First-principles data

1. SnSc2MgO6 in No. 148: HSE06 theoretical E_g 5.71 eV
2. Ir4Fe3Li in No. 123: r²SCAN density ρ 15.09 g/cc, energy relative to the most stable decomposition products 69 meV/atom, cohesion energy 5.65 eV/atom, electronic DOS g(E_F) 0.34 per eV per atom
3. CaSiF6 in No. 2: r2SCAN+U, scaled to measurement Mn²⁺ emission energy (r2SCAN+U) 2.21 eV
4. Ga11CuTi4 in No. 139: r²SCAN atomic volume 15.0 Å³ per atom
5. Ag3AlF6 in C2/m: HSE06 theoretical E_g 3.25 eV
6. ordered In0.75Ga0.25Bi in No. 215: r2SCAN+rVV10 density ρ 8.02 g/cc, energy relative to the most stable decomposition products 85 meV/atom, cohesion energy 2.59 eV/atom, electronic DOS g(E_F) 0.55 per eV per atom
7. HgAg2I4 in No. 10: HSE06+D3 magnetic moment per atom 0.00 μ_B/atom
8. PdFe in No. 12: r²SCAN B_0 175 GPa
9. AlLaS3 in No. 33: r2SCAN+rVV10 enthalpy of formation -1.93 eV/atom
10. ordered Ge0.3125Si0.6875 in No. 1: HSE06 enthalpy of formation 0.01 eV/atom
11. chalcopyrite SnMgSb2: HSE06 theoretical E_g 1.03 eV
12. ordered Ge0.75Si0.25 in No. 156: r²SCAN atomic volume 22.0 Å³ per atom